{"compound": "Ca2Zn3CdSe2Te4", "space_group": "C2", "method": "r²SCAN", "electron effective mass [m_e]": 0.17}
{"compound": "Cu2HgSiS2Se2", "space_group": "Fmm2", "method": "GGA-PBEsol", "electron effective mass [m_e]": 0.10}
{"compound": "MgZnGeO4", "space_group": "Imma", "method": "GGA-PBEsol", "electron effective mass [m_e]": 0.27}
{"compound": "triclinic AgBaCuS3SeSn", "space_group": "P1", "method": "AM05", "electron effective mass [m_e]": 0.29}
{"compound": "triclinic HSeTl", "space_group": "P-1", "method": "r2SCAN+D3(BJ)", "electron effective mass [m_e]": 0.24}
{"compound": "hexagonal C2SiTi", "space_group": "P6_3mc", "method": "r²SCAN", "electron effective mass [m_e]": 0.41}
{"compound": "orthorhombic AuCaCsTe2", "space_group": "Cmme", "method": "GGA-PBEsol", "electron effective mass [m_e]": 0.54}
{"compound": "Au2Al2SeS3", "space_group": "P1", "method": "GGA-PBEsol", "electron effective mass [m_e]": 0.25}
{"compound": "monoclinic ordered Si0.5Ge0.5S2", "space_group": "P2_1", "method": "r2SCAN+D3(BJ)", "electron effective mass [m_e]": 0.97}
{"compound": "rhombohedral CuScSeTe", "space_group": "R-3m", "method": "GGA-PBEsol", "electron effective mass [m_e]": 0.74}
{"compound": "tetragonal Br2Cl4Cs2Te", "space_group": "I4/mmm", "method": "r²SCAN", "electron effective mass [m_e]": 0.59}
{"compound": "monoclinic Ag2In3LiO6", "space_group": "C2/m", "method": "r²SCAN", "electron effective mass [m_e]": 0.40}
{"compound": "tetragonal Br4I2K2Te", "space_group": "I4/m", "method": "r²SCAN", "electron effective mass [m_e]": 0.63}
{"compound": "Pb2SeS3", "space_group": "Pm", "method": "r²SCAN", "electron effective mass [m_e]": 0.57}
{"compound": "Cs2SrMnBr6", "space_group": "Fm-3m", "method": "GGA-PBEsol", "remark": "doubtful", "electron effective mass [m_e]": 1.85}
{"compound": "monoclinic Ba3N2S2Sr2", "space_group": "Cm", "method": "HSE", "electron effective mass [m_e]": 0.35}
{"compound": "rhombohedral As2BaLi4", "space_group": "R-3m", "method": "GGA-PBEsol", "electron effective mass [m_e]": 0.39}
{"compound": "trigonal Cd2S2SnTe", "space_group": "P3m1", "method": "r2SCAN+D3(BJ)", "electron effective mass [m_e]": 0.29}
{"compound": "monoclinic Br2CaH4O2", "space_group": "C2/m", "method": "r²SCAN", "electron effective mass [m_e]": 0.44}
{"compound": "monoclinic ordered In0.25Al0.75N", "space_group": "Pm", "method": "LDA", "electron effective mass [m_e]": 0.27}
{"compound": "monoclinic OS5Zn6", "space_group": "Pm", "method": "GGA-PBEsol", "electron effective mass [m_e]": 0.17}
{"compound": "triclinic ordered TcAs1.5P2.5", "space_group": "P1", "method": "HISS", "electron effective mass [m_e]": 0.48}
{"compound": "AlB2P2Sb", "space_group": "P3m1", "method": "revTPSS", "electron effective mass [m_e]": 0.35}
{"compound": "orthorhombic CdHgMgS3", "space_group": "Imm2", "method": "GGA-PBEsol", "electron effective mass [m_e]": 0.13}
{"compound": "rhombohedral Cl6Na2PbSn", "space_group": "R3", "method": "PBEsol+D3", "electron effective mass [m_e]": 1.36}
{"compound": "orthorhombic AsAuCs2", "space_group": "Cmcm", "method": "LDA", "electron effective mass [m_e]": 0.43}
{"compound": "tetragonal MoO8TiY2", "space_group": "I-4", "method": "mBJ", "electron effective mass [m_e]": 3.25}
{"compound": "Sr2CdO3", "space_group": "I4/mmm", "method": "PBEsol+U", "electron effective mass [m_e]": 0.31}
{"compound": "orthorhombic Cd2MgS2Te", "space_group": "Imm2", "method": "mBEEF", "electron effective mass [m_e]": 0.20}
{"compound": "monoclinic AsBa2NZn", "space_group": "P2_1/m", "method": "PBEsol+D3(BJ)", "remark": "doubtful", "electron effective mass [m_e]": 0.69}
{"compound": "cubic LuNi4Sb4Y3", "space_group": "P-43m", "method": "r2SCAN+rVV10", "electron effective mass [m_e]": 0.73}
{"compound": "orthorhombic Ag2BaS4Si", "space_group": "I222", "method": "r²SCAN", "electron effective mass [m_e]": 0.28}